Crystal & Space group & Theory & d$_{NN}$(Mn–Cl) [Å] & d$_{NN}$(Bi–Cl) [Å] & d$_{NN}$(Fr–Cl) [Å] \\
\hline
FrBiMnCl$_6$ & P312, No. 149 & r2SCAN+U+rVV10 & 2.55 & 2.72 & 3.51 \\